First-principles data

formula & symmetry & case & method & remark & result \\
\hline
beta-Ga2O3 & C2/m & F on O's site, threefold (two octahedral Ga neighbors) O site, charge +1 & DFT-r2SCAN & - & F displacement from the ideal lattice site 0.12 angstrom \\
the gas-phase reaction Y(OiPr)3 → Y(OH)(OiPr)2 + propene & - & - & ωB97M(2)//PBE0-D3(BJ) & not checked against measurements & reaction enthalpy ΔH$_r$ at T = 298 K 65.0 kJ/mol \\
clean Si(001)-2×1 & - & reaction SiH4(g) → SiH3* + H* (dissociative adsorption; SiH3 goes to the C atom and H to the Si atom) at the two atoms of one dimer (bare Si and bare C), 2.36 nm² cell & r2SCAN+rVV10 & - & R(Si-C) in the transition-state geometry, new bond 2.66 angstrom; R(H-Si) in the transition-state geometry, new bond 1.69 angstrom; d(Si–H) at the TS (bond cleaved) 1.60 angstrom; lower bound on the magnitude of the imaginary frequency at the transition state 146 cm-1 \\
an SnS-type monolayer of GeS & - & at -1% biaxial strain, in a form with the cell's two metals shifted opposite ways, on the polar form's lattice & DFT-PBEsol & not checked against measurements & total energy with respect to the polar structure 78.23 meV per 4-atom cell \\
polar o-Hf$_{0.5}$Zr$_{0.5}$O$_2$ with 6.25% of the cations replaced by Sc and 1.56% of the O sites left vacant as compensation & - & (111) film at 0% biaxial strain, one quasi-random Hf15Zr15Sc2O63 cell & r2SCAN+rVV10 & - & ρ 7.964 g/cc; effective infrared-active mode frequency 308 cm-1 \\
W (wolfram) & Im$\bar{3}$m, cubic & substrate-free layer, 3.02 nm thick, parallel to the (111) plane, 33 atomic layers, 300 K, current along [1-21] & PBEsol on rescaled r2SCAN geometries & not checked against measurements & G$_{ball}$/W 17.1 G₀/nm; ballistic electrical conductance divided by cross-section area 0.440 ×10¹⁵ S/m²; ballistic conductance per unit area normalised by its bulk value 0.466; σ/σ$_{bulk}$ (same constant τ) 0.249 \\
wurtzite Al$_{0.67}$Sc$_{0.33}$N with 4.17% In on the cation sublattice & - & stress-free, one quasi-random Al30Sc16In2N48 cell & r2SCAN+rVV10 & - & mean Born effective charge of Al, ⊥ c 2.64 e; mean Z*$_{zz}$ of Al (z ∥ c) 2.75 e; mean Born effective charge of Sc, ⊥ c 3.00 e; mean Z*$_{zz}$ of Sc (z ∥ c) 3.26 e; mean Born effective charge of In, ⊥ c 2.69 e; mean Z*$_{zz}$ of In (z ∥ c) 3.00 e \\
fivefold-coordinated site on ScF$_3$(100) & - & reaction Sc* + 3 F* + 2 PMe3(g) → Sc vacancy + ScF3(PMe3)2(g) at a top Sc atom (originally bonded to 5 F), 1.62 nm² cell & r2SCAN+rVV10 & not checked against measurements; the vacancy's form may be peculiar to r2SCAN+rVV10 & overall reaction energy per atom removed 3.18 eV \\